Calculated properties

DFT (PBEsol) run on orthorhombic Li2BrCl (Imma) finished: formation enthalpy = -1.76 eV atom⁻¹
SevenNet-0 (machine-learned potential) run on rhombohedral yttrium lutetium oxide (YLuO3) (R-3c) finished: lowest optical phonon frequency at Γ (imaginary shown as negative) = -197.2 cm-1
DFT-LDA run on CuInBi (I4mm) (remark: doubtful: it includes the strain energy of another functional's geometry) finished: formation enthalpy = 0.20 eV atom⁻¹
MACE-MPA-0 (machine-learned potential) run on rhombohedral beryllium mercury sulfide (BeHgS2) (R3m) finished: elastic tensor component C44 = 23.44 GPa, ν (Hill average) = 0.326, longitudinal wave speed cL in a polycrystal = 4.092 km s⁻¹, transverse acoustic velocity vT in polycrystalline form = 2.079 km s⁻¹, Debye temperature from elastic constants = 254.8 K
DFT (PBEsol) run on In2BSb3 (I-4m2) finished: formation enthalpy = 0.29 eV atom⁻¹
DFT (PBEsol) run on tetragonal Ga4PAs2Sb (I-42m) finished: orientationally averaged effective hole mass (harmonic average) = 0.081 m0, Hill-averaged shear modulus GH = 41.81 GPa, E_VRH = 104.0 GPa, elastic tensor component C11 = 107.1 GPa, elastic tensor component C12 = 47.64 GPa
DFT (PBE) run on orthorhombic zirconium titanium silicide (ZrTi3Si8) (C222) finished: electronic density of states near the Fermi level (within about 0.4 eV) = 0.351 states/eV per atom
DFT-LDA run on rhombohedral SiSn (R3m), -1.5% biaxial strain in the (0001) plane finished: electronic density of states near the Fermi level (within about 0.2 eV) = 0.152 states/eV per atom
DFT (r2SCAN) run on orthorhombic hafnium zirconium oxide (HfZr3O8) (Pmm2), +0.8% biaxial strain in the (100) plane finished: calculated direct band gap = 4.732 eV
vdW-DF-cx run on trigonal Co-Ru-Ni compound CoRuNi (P3m1) finished: formation enthalpy = 0.15 eV atom⁻¹
AM05 run on tetragonal strontium lead tin oxide (Sr2PbSnO6) (I4/m) finished: average volume per atom = 14.1 Å^3/atom
PBE+U run on rhombohedral Cd2OSe (R-3m) finished: electronic density of states near the Fermi level (within about 0.2 eV) = 0.158 states/eV per atom, average Fermi velocity = 3.377 10⁵ m/s
PET-OMAD-S (machine-learned potential) run on monoclinic platinum palladium germanide (Pt3PdGe4) (Pm) (remark: without LO-TO splitting) finished: highest-frequency Γ mode without LO–TO splitting = 245 cm-1
DFT (PBEsol) run on monoclinic GeSiN2O (Cc) finished: electron effective mass m* = 0.43 m0
PET-OMat-S (machine-learned potential) run on Ru2CoNiSi8 (Cm), +1% uniaxial strain along [010] finished: average volume per atom = 13.9 Å^3/atom
PBE+D3(BJ) run on trigonal Pt3TiS6Se2 (P3m1), +1.2% biaxial strain in the (0001) plane (remark: doubtful) finished: electronic density of states near the Fermi level (within about 0.4 eV) = 0.237 states/eV per atom